With r2SCAN+rVV10 on rescaled PBEsol geometries, we obtain for the A step (close-packed, with a square microfacet) on the (111) surface of Co [Fm-3m] (unreconstructed, one layer high, from the vicinal (223) surface with terraces 9.9 Å wide) (remark: this method missed its lab check) a step formation energy per period of 422 meV and a step formation energy per length of 170.2 meV/Å. Calculations on the vapor-phase conversion of TaI5 to Ta(CH3N(CH3)NH)I4 by protonolysis with (CH3)2NNH2 (byproduct HI) with r2SCAN-D4//ωB97X-D3(BJ) (remark: the same calculation in ωB97M-V missed its lab check on activation energies) yield a transition-state enthalpy at 298 K (relative to the separated reactants, singlet path, step 1 of 2) of -8.5 kJ/mol. Calculations on perovskite SrHfO3 with 6 Sn for Hf in 8 formula units (one quasi-random cell, stress-free, space group P-1) with r2SCAN+rVV10 (remark: not checked against measurements) yield a largest displacement of O from its ideal site of 0.40 Å. Calculations on the elementary step AlI3* → AlI2* + I* over Al/Sc-terminated Al3Sc(111) with 16.4 Al adatoms per nm² (1.16 nm² cell) with harmonic transition-state theory on optB88-vdW//rev-vdW-DF2 (remark: the same calculation in rev-vdW-DF2 missed its lab check on clean surfaces' barriers; the surface itself rearranges; the layer rearranges into a lower form than its reference; an adsorbed state may be short-lived; counts from the reactant's rearranged layer; may be too fast, as any rise to the separated fragments isn't counted) yield a log10 of the forward rate constant in s⁻¹ (200 °C) of 12.6, a log10 of the forward rate constant in s⁻¹ (300 °C) of 12.5 and a log10 of the forward rate constant in s⁻¹ (400 °C) of 12.5. Calculations on interstitial H near the interface of amorphous HfO2 on monolayer WS2 (0.4 Å into the monolayer WS2 from interface 1, bonded to 1 O at charge +1, bonded to 1 Hf at charge -1, Fermi level at the VBM of monolayer WS2, against H2 molecules) with HISS (remark: one site in one model; not checked against measurements) yield a formation energy (charge +1) of -2.32 eV and a formation energy (charge 0) of 1.88 eV. Calculations on AlH(CH3)I adsorbed on Al/Cu-terminated η2-CuAl(001) (axes b < c < a) with detailed balance with unit sticking on optB88-vdW//rev-vdW-DF2 (remark: the same calculation in rev-vdW-DF2 missed its lab check on binding energies) yield a log10 of the desorption rate constant in s⁻¹ (200 °C) of -5.4, a log10 of the desorption rate constant in s⁻¹ (300 °C) of -1.4 and a log10 of the desorption rate constant in s⁻¹ (400 °C) of 1.4. Calculations on a single Mg adatom on TiN(111) with 1 ML of O occupying the sites of the next N layer with RPBE (remark: the same calculation in r2SCAN+rVV10 missed its lab check on barriers; an idealized termination) yield a hopping diffusion barrier in the easiest direction of 0.592 eV. With r2SCAN-D4/SMD//B3LYP-D4, we obtain for the Si–O bond-breaking reaction of the SiO2 model cluster Si(OSiH3)(OH)F-OSiH3 with HF and H3PO4 in water (3 further explicit waters, etchant at 1 mol/L, its parts already together, associative path) (remark: this method missed its lab check; a structure keeps a stray imaginary mode) a Gibbs energy of the first intermediate relative to the separated reactants (adduct, 25 °C) of 18.0 kJ/mol. Calculations on an ordered monolayer of the phosphonic acid C18H39O3P (R-PO(OH)2 → RPO3H* + H*, R = octadecyl, H* on a surface anion) on Al2O3(1-102) (α phase, clean surface) (2.74 molecules per nm², 2 per cell) with BEEF-vdW on rev-vdW-DF2 geometries (remark: this kind of calculation missed its lab check; such changes were mostly too negative; protons moved, so the layer isn't quite the equation's product) yield a change in work function on coating (the step in the vacuum level, with no band bending) of -0.22 eV. With PBEsol ΔSCF on r2SCAN+rVV10 geometries, we obtain for an N atom (bonded to 2 C and Sn, and to Si of the surface; one of 2 alike) of intact adsorbed Sn(NMe2)4 on clean β-Si3N4(0001) surface (coverage 0.67 per nm²) (remark: not checked against measurements; the surface is metastable, as it has a lower form) a core-level N 1s binding-energy shift (relative to N bonded to 2 C and Sn in gaseous Sn(NMe2)4) of 1.62 eV. Calculations on the etch step (*Ge)2SiCl2 → the surface without it + SiCl2(g) (SiCl2 leaving; once the site has reacted with 1 HCl) on Cl-covered Si0.5Ge0.5(100) surface (2×1, 1 Cl on each dimer atom) (at the Si that starts bonded to Cl at 2.05, Cl at 2.07, Ge at 2.40 and Ge at 2.41 Å, whose 2.41 Å bond breaks, whose 2.40 Å bond breaks, 1.22 nm² cell) with transition-state theory on r2SCAN+rVV10 (remark: this method missed its lab check on barriers; includes the strain of a crowded layer; one random arrangement of the alloy; the products lie above the transition state; the saddle may be that of another motion) yield a log10 of the rate constant of crossing the barrier in s⁻¹ (25 °C) of -16.0, a log10 of the rate constant of crossing the barrier in s⁻¹ (250 °C) of -3.2 and a log10 of the rate constant of crossing the barrier in s⁻¹ (600 °C) of 3.7. With TASK, we obtain for Cu on In's site near the interface of amorphous HfO2 on amorphous In2O3 (3.2 Å into the amorphous In2O3 from interface 1) (remark: one site in one model; the glass itself may hold the carrier; includes a wider rearrangement of the stack; involves a charge at which the stack's own anions bond to each other) a transition level above valence band of amorphous In2O3 (+3/+2) of 0.03 eV, a transition level above valence band of amorphous In2O3 (+2/+1) of 1.44 eV, a transition level above valence band of amorphous In2O3 (+2/0) of 0.46 eV and a transition level above valence band of amorphous In2O3 (+1/-1) of 0.43 eV.